First-principles data

Si₀.₅Ge₀.₅(100)-p(2×2) (clean, asymmetric-dimer model), surface Si atom (bonded to Si and Ge, and to O of the adsorbate; 0.7 Å below the adsorbate-free surface's top heavy atom) beside adsorbed atomic O, at a coverage of 0.82/nm² | r2SCAN on r2SCAN+rVV10 geometries (remark: one random arrangement of the alloy; a bond of the surface opens; less sure, as electrons probably drifted into a level that the hole pulls down) | Bader charge of Si with the core hole (hole charge included) 0.31 e
NH₂/H-terminated Si(100)-(2×1) (one of each per dimer, all NH₂ on the same side of the dimer row), surface Si atom (bonded to N and Si, and to 2 O of the adsorbate; 0.9 Å below the adsorbate-free surface's top heavy atom) beside reacted RuO4 (split into ORu (on Si) and 3 × O (on Si)), at a coverage of 0.85/nm² | r2SCAN on r2SCAN+rVV10 geometries (remark: other products may be lower) | ground-state Bader charge of Si 2.32 e | Bader charge of Si with the core hole (hole charge included) 2.06 e
IrO₂ [P4₂/mnm], silicon at an interstitial site (Siᵢ) | DFT (r2SCAN) | net Bader charge of silicon 3.26 e | atomic magnetic moment of silicon 0 μB | relaxation volume 15.3 Å³ | minimum Si-O distance 1.67 Å
a-SiO₂ between platinum (111) contacts, Si atom (bonded to 4 O at 1.61 to 1.62 Å; 4.3 Å into the amorphous SiO2 from the electrode's outer plane) in a stack | DFT (r2SCAN) (remark: one small model of the interface; the stack has a lower, rebuilt form) | ground-state Bader charge of Si 3.37 e | increase in electron population on the core-hole atom from states within about 1 eV of the Fermi energy 0.00
clean Cu(111), Si atom (bonded to 2 O and 2 C) of intact adsorbed SiMe2(OMe)2, at a coverage of 1.14/nm² | r2SCAN on r2SCAN+rVV10 geometries | ground-state Bader charge of Si 2.99 e
HfSiO4 [I41/amd], Si on Hf's site next to Si on Hf's site, charge -2, atom: Si with 3 O at 1.70 to 1.77 Å and 1 Si at 2.36 Å, part of the defect | DFT (r2SCAN) | ground-state Bader charge of Si 1.83 e | defect-induced change in the Bader charge on silicon -1.36 e
monoclinic ZrO₂, scandium–silicon complex (Sc(Zr)–Si(Zr)), charge -1, atom: Si with 4 O at 1.64 to 1.72 Å, part of the defect | DFT (r2SCAN) | ground-state Bader charge of Si 3.15 e
Si atom occupying an Zr site in amorphous Ni₅₀Zr₅₀, mean across local environments, one per site | DFT (r2SCAN) (remark: a learned potential made the glass) | QB(Si) -0.51 e | volume assigned to silicon by Bader partitioning of the charge density 17.8 Å³ | local moment on the Si atom 0 μB | dNN of Si 2.34 Å
adsorbate-free β-Si₃N₄(10-10), surface Si atom (bonded to 3 N, and to Cl of the adsorbate; 0.3 Å above the adsorbate-free surface's top heavy atom) beside intact adsorbed SiH2Cl2, at a coverage of 0.76/nm² | r2SCAN on r2SCAN+rVV10 geometries (remark: at best metastable, as a reacted form is lower) | ground-state Bader charge of Si 3.03 e | Bader charge of Si with the core hole (hole charge included) 2.88 e
hydroxylated anatase TiO2(001), with 4.7 terminal OH per nm², Si atom (bonded to 4 Cl, and to O of the surface) of intact adsorbed SiCl4, coverage 0.78 per nm² | r2SCAN on r2SCAN+rVV10 geometries (remark: the real surface's full reconstruction is left out) | ground-state Bader charge of Si 2.95 e | Bader charge of Si with the core hole (hole charge included) 2.45 e | Bader electrons gained by the adsorbate upon core-hole creation (overestimates the charge transfer) 0.32
Si₂N₂O [Cmc2₁], vacancy–hydrogen complex (V(O)–Hᵢ), in the q = +1 charge state | DFT (r2SCAN) (remark: the H fills the vacancy) | Si Bader charge averaged over 2 atoms located 1.7 Å from the center of the defect 2.96 e | N Bader charge averaged over 6 atoms located 2.7 Å from the center of the defect -2.29 e | O Bader charge averaged over 2 atoms located 3.3 Å from the center of the defect -1.64 e | Si Bader charge averaged over 2 atoms located 3.4 Å from the center of the defect 3.13 e | N Bader charge averaged over 2 atoms located 3.6 Å from the center of the defect -2.31 e | Si Bader charge (one atom, 3.6 Å from the defect center) 3.13 e
an extra Si atom in amorphous Ta39Al14N47, relaxed from the largest voids, mean over sites | DFT (r2SCAN) (remark: a learned potential made the glass) | Bader partial charge of silicon at rest, not at the saddle point 0.58 e | Bader volume of Si at rest 12.8 Å³ | Si magnetic moment at the energy minimum 0 μB | equilibrium distance between Si and the closest atom 1.90 Å
4H-SiC, titanium–oxygen complex (Ti(Si)–Oᵢ), 4H polytype, 0 charge state, C site with 4 Si neighbors at 1.88–1.90 Å and Si site with 4 C neighbors at 1.88–1.89 Å | DFT (r2SCAN) | Si Bader charge averaged over 2 atoms located 2.9 Å from the center of the defect 2.73 e | C Bader charge (one atom, 3.3 Å from the defect center) -2.72 e | C Bader charge averaged over 2 atoms located 3.6 Å from the center of the defect -2.75 e | Si Bader charge averaged over 2 atoms located 3.7 Å from the center of the defect 2.74 e
A-type La₂O₃, nitrogen–silicon complex (N(O)–Si(La)), charge 0, on the O site with 4 La at 2.37 to 2.45 Å, atom: Si with 3 O at 1.68 to 1.71 Å, 1 N at 1.71 Å and 1 La at 3.19 Å, part of the defect | DFT (r2SCAN) | ground-state Bader charge of Si 3.08 e
NbB2 [P6/mmm], Si on B's site | DFT (r2SCAN) | net Bader charge of silicon 0.98 e | atomic magnetic moment of silicon 0 μB | relaxation volume 8.7 Å³ | minimum Si-B distance 1.94 Å | minimum Si-Nb distance 2.51 Å
Ru(0001), with a full layer of H in fcc hollows, Si atom (in C8H22N2Si; bonded to H and 2 N, and to 2 Ru of the surface) of reacted SiH2(NHtBu)2 (turned into C8H23N2Si (with H from the slab, on Ru)), coverage 0.63 per nm² | r2SCAN on r2SCAN+rVV10 geometries (remark: other products may be lower) | ground-state Bader charge of Si 2.33 e | Bader charge of Si with the core hole (hole charge included) 1.45 e | Bader electrons gained by the adsorbate upon core-hole creation (overestimates the charge transfer) 1.28
ZrSiO4 [I41/amd], F on O's site next to N on O's site, charge 0 | DFT (r2SCAN) | Si Bader charge (one atom, 1.1 Å from the defect center) 3.14 e | Zr Bader charge (one atom, 2.0 Å from the defect center) 2.70 e | O Bader charge (one atom, 2.4 Å from the defect center) -1.48 e | O Bader charge (one atom, 2.5 Å from the defect center) -1.49 e | O Bader charge averaged over 2 atoms located 2.6 Å from the center of the defect -1.49 e | O Bader charge (one atom, 3.1 Å from the defect center) -1.50 e
ZB GaAs, magnesium–silicon complex (Mg(Ga)–Si(As)), charge 0, atom: Si with 3 Ga at 2.37 to 2.38 Å and 1 Mg at 2.76 Å, part of the defect | DFT (r2SCAN) | ground-state Bader charge of Si -0.36 e
amorphous HfO₂ surface with OH at an areal density of 6.7 nm⁻², Si atom (in Br3Si; bonded to 3 Br, and to O of the surface) of reacted SiBr4 (split into Br3Si (on O) and Br (on Hf)), at a coverage of 0.84/nm² | r2SCAN on r2SCAN+rVV10 geometries (remark: one small patch, and a learned potential made the glass; other products may be lower) | ground-state Bader charge of Si 2.79 e | Bader charge of Si with the core hole (hole charge included) 1.97 e | Bader electrons gained by the adsorbate upon core-hole creation (overestimates the charge transfer) 0.29